First-principles data

Within PBE, TaCo6Ge6 in P6/mmm (uniaxial strain ∥ [1-100]: -1%) is found to have a density of states within about 0.4 eV of the Fermi energy of 0.768 states/eV per atom, a strain energy of 1.149 meV atom⁻¹ and a longitudinal stress in uniaxial tension (+) or compression (−) of -2.700 GPa.

CoNiSi4 in C2/m was studied in LDA, where its density of states within about 0.4 eV of the Fermi energy equals 0.199 states/eV per atom.

HgInSnO4 in Pmc21 was studied in LDA+U, where its density of states within about 0.4 eV of the Fermi energy equals 0.136 states/eV per atom.

Within PBEsol, Nb3WO8 in Cmmm (+2% (010) biaxial strain, out-of-plane dimension fixed) is found to have a density of states within about 0.4 eV of the Fermi energy of 0.476 states/eV per atom, a strain energy of 17.54 meV atom⁻¹ and a ⟨σ_∥⟩ (tension positive) of 12.34 GPa.

Within rSCAN, Ni2Cu3Al in Pm ((001)-plane biaxial strain: +2.4%) is found to have a density of states within about 0.4 eV of the Fermi energy of 0.673 states/eV per atom, a spin polarization P close to the Fermi level of -40.96 % and a maximum site-projected spin moment of 0.609 μB.

Within optB86b-vdW, MnNiF4 in P4/nbm (remark: doubtful) is found to have a density of states within about 0.4 eV of the Fermi energy of 0.537 states/eV per atom and a spin polarization P close to the Fermi level of 100 %.

MnCoNi2 in Pmmm (-4.5% uniaxial strain along [001]) was studied in PBE, where its density of states within about 0.4 eV of the Fermi energy equals 1.274 states/eV per atom, its maximum site-projected spin moment equals 2.981 μB, its strain energy equals 21.05 meV atom⁻¹ and its longitudinal stress in uniaxial tension (+) or compression (−) equals -14.06 GPa.

Sn7SiC8 in P3m1 was studied in optB88-vdW (remark: doubtful), where its density of states within about 0.4 eV of the Fermi energy equals 0.195 states/eV per atom.

Within PBEsol, tellurium in C2/m is found to have a density of states within about 0.4 eV of the Fermi energy of 0.536 states/eV per atom.

Within r2SCAN, Ca2Cu in Pnma (uniaxial strain ∥ [100]: +3.6%) is found to have a density of states within about 0.4 eV of the Fermi energy of 0.736 states/eV per atom.

WMo2VTe8 in Pm was studied in PBE+D3(BJ), where its density of states within about 0.4 eV of the Fermi energy equals 0.364 states/eV per atom.

TaNb3Co8 in R3m was studied in BLYP, where its density of states within about 0.4 eV of the Fermi energy equals 1.482 states/eV per atom.

Cu15Al4 in P4/mmm (-3% biaxial strain in the (001) plane, other dimensions held) was studied in r2SCAN, where its density of states within about 0.4 eV of the Fermi energy equals 0.287 states/eV per atom, its strain energy equals 23.93 meV atom⁻¹ and its ⟨σ_∥⟩ (tension positive) equals -11.22 GPa.

PbSiGe2 in P-4m2 (ordered, space group P-4m2) was studied in optB88-vdW, where its density of states within about 0.4 eV of the Fermi energy equals 0.133 states/eV per atom.

Within r2SCAN, Pd4GeSi in P-6 (-2.25% biaxial strain in the (0001) plane, other dimensions held) is found to have a density of states within about 0.4 eV of the Fermi energy of 0.197 states/eV per atom, a strain energy of 20.42 meV atom⁻¹ and a ⟨σ_∥⟩ (tension positive) of -10.42 GPa.

AuCuSn2 in P-3m1 was studied in PBE, where its density of states within about 0.4 eV of the Fermi energy equals 0.322 states/eV per atom.